When GaSbSSe3 [P1] is calculated with DFT (PBEsol), the transverse speed of sound in a polycrystal is 1.379 km/s and the elastic Debye temperature is 151.8 K.
We ran DFT (PBEsol) on Tl3NbO4 [Imm2] and found that its transverse speed of sound in a polycrystal is 1.188 km/s and its elastic Debye temperature is 143.2 K.
When ZrCo2Sb2 [I4/mmm] is calculated with DFT (PBEsol), the transverse speed of sound in a polycrystal is 1.823 km/s and the elastic Debye temperature is 236.8 K.
We ran DFT (PBEsol) on La4S4TeSe [C2/m] and found that its transverse speed of sound in a polycrystal is 1.782 km/s and its elastic Debye temperature is 185.5 K.